DFT results

Q: What does rev-vdW-DF2 give for Mo(PF3)6 adsorbed on Mo(110) precovered with 3.4 I per nm² (1.75 nm² cell) (remark: a ligand is bound by another atom than usual)?
A: The d_min(P–Mo), adsorbate P to surface Mo is 2.28 Å, the longest Mo–P bond in the adsorbed species is 2.38 Å, the longest F–P bond in the adsorbed species is 1.70 Å and the d(Mo–F) in the adsorbate is 2.37 Å.